compound, symmetry, case, method, remark, result
AuPd3La2P4, No. 115, "neutral P-on-Pd antisite (P_{Pd}) (4-fold site), 40-atom supercell", HSE06 hybrid DFT, -, density of states within about 0.4 eV of the Fermi level 0.286 states/eV per atom
RbO8, P4/mmm, "neutral O interstitial, 36-atom cell, O-rich", r2SCAN+D4, "doubtful: a missing or small moment may come from starting with too little spin, or none", formation energy 2.47 eV
WTaS2Se2, No. 160, "Cl atom occupying a Se lattice site (Cl_{Se}) (next to 3 W), 1 out of 8", rVV10, "doubtful: the average over energy may be far from the value at the Fermi level itself, and can even change the other way", density of states within about 0.4 eV of the Fermi level 0.456 states/eV per atom
(100)-oriented CoRhSrSi2 surface, No. 119, d_slab = 8.0 Å, HISS, -, density of states within about 0.2 eV of the Fermi level 0.282 states/eV per atom
NbV4Mn5, P4/mmm, "(101) surface, 11.3 Å film", HSE06 hybrid DFT, -, density of states within about 0.2 eV of the Fermi level 0.318 states/eV per atom
Y2Cu7Al, P-4m2, -, r2SCAN meta-GGA, -, lattice constant a 3.820 Å; lattice constant c 10.91 Å
Y2TeSe2, No. 12, -, HSE06 hybrid DFT, -, mean distance from Te to its 4 nearest neighbours 3.060 Å
(100)-oriented AgPdF4 surface, No. 12, d_slab = 14.3 Å, DFT (PBEsol), -, density of states within about 0.2 eV of the Fermi level 0.393 states/eV per atom
Ga3Al2P4Sb, Cm, -, MS1, -, theoretical smallest direct gap 1.284 eV
WMo2Se2Te4, P-6m2, "Bi substituting for Te (site 2 of 2), 1 in 16", DFT (PBEsol), doubtful: it includes the strain energy of another functional's geometry, substitution energy 1.43 eV
silicon monoselenide, No. 36, "free-standing 2D crystal, 1 monolayer", rVV10, -, mean electron effective mass 0.49 m_e
(001)-oriented Au8V surface, No. 139, d_slab = 8.0 Å, r2SCAN meta-GGA, not the ground state, mean distance to the nearest neighbour 2.844 Å; distance between the film's outermost nuclei 6.051 Å; shortest distance between two atoms 2.800 Å